Calculations on the band of the antisymmetric C-H stretch of CH3 bonded to C (2 modes per cell) at the reacting site after the step (O)2Hf(NEtMe)2* + H2O → (O)2Hf(NEtMe)(OH)* + HNEtMe (earlier: Hf(NEtMe)4 binds at O-H and loses NEtMe as HNEtMe, then the grafted group loses NEtMe as HNEtMe to another O-H) on amorphous SiO2 with 4.1 OH per nm² (1.5 nm² cell) with DFT (PBEsol) (remark: not checked against measurements; one small patch, and a learned potential made the glass; the product may have lower forms; rough, from few k-points) yield an absolute IR intensity A per cell (E ∥ surface, both directions summed) of 40 km/mol. Calculations on the band of the wag of GeH2 bonded to Ge (mixed with the wag of H bonded to Ge and Si; the higher in wavenumber of 2 such; one mode per cell) at the reacting site after the step Ge2H6(g) → Ge2H5* + H* (at the two atoms of one dimer (bare Ge and bare Ge)) on bare Si(001) slab with the (2×1) reconstruction (2.4 nm² supercell) with rev-vdW-DF2 (remark: not checked against measurements; the product may have lower forms) yield an infrared intensity per cell for polarization perpendicular to the surface of 19 km/mol. Calculations on the band of the rock of NH2 bonded to Si (mixed with the antisymmetric Si-N stretch of NH bonded to two Si; 2 modes per cell) at the reacting site before the step N-H* + SiH3(NiPr2) → N-SiH3* + HNiPr2 on β-phase Si3N4 (0001) surface with areal densities of 6.0 NH2/nm² and 6.0 NH/nm² (1.5 nm² supercell) with DFT (PBEsol) (remark: not checked against measurements; less sure, as it couples to atoms that were held; rough, from few k-points) yield an absolute IR intensity A per cell (E ∥ surface, both directions summed) of 410 km/mol.